DFT results

With r2SCAN meta-GGA, we obtain for Ca2Cu3Ga (#8) an enthalpy of formation of -0.22 eV per atom.
Calculations on Ba2CdF6 (#164) with r2SCAN meta-GGA yield an enthalpy of formation of -3.58 eV per atom.